HSE06 run on monoclinic Li₄Ca₃Sn₂N₆ in C2/m, no. 12 finished: calculated band gap = 2.46 eV
r2SCAN run on monoclinic Na₄CdH₆ in Cc, no. 9 finished: distance to the next valence band = 0.00 eV
r2SCAN run on orthorhombic Sr₂Ga₅Sn in Cmcm, no. 63 finished: permittivity at 633 nm (ε1) = 3.1, permittivity at 633 nm (ε2) = 26
r²SCAN+U run on triclinic BaTi₁₀O₂₀ in P1̄, no. 2 finished: electron density of states mass = 4.4 m_e, effective density of conduction states at 300 K = 2.3e+20 per cm³, distance to the next conduction band of its spin = 0.00 eV, distance to the conduction bottom of the other spin = 0.04 eV, hole mass = 22 m_e, hole density of states mass = 6.8 m_e
r2SCAN run on CsZn4SbO7 in P63mc finished: electrons per atom (filled shells, Cs 5p) = 5.9, band centre from the valence band top (filled shells, Cs 5p) = -5.95 eV, electrons per atom (filled shells, Zn 3d) = 9.9, band centre from the valence band top (filled shells, Zn 3d) = -4.44 eV, electrons per atom (filled shells, Sb 5s) = 0.7, band centre from the valence band top (filled shells, Sb 5s) = -8.24 eV
r²SCAN+rVV10 run on monoclinic C₆H₆CuN₈O₄ in P2₁/c, no. 14 finished: elastic constant (C44) = 17.6 GPa, elastic constant (C55) = 10.4 GPa, elastic constant (C66) = 19.7 GPa, elastic constant (C15) = 5.7 GPa, elastic constant (C25) = 1.8 GPa, elastic constant (C35) = 6.0 GPa
r²SCAN+rVV10 run on monoclinic C₁₅H₁₅BrN₄ in P2₁/m, no. 11 finished: formation energy = -0.04 eV/atom
r²SCAN+rVV10 run on monoclinic Sr₆Si₂NH in P2₁/c, no. 14 finished: mean electron effective mass = 0.43 m_e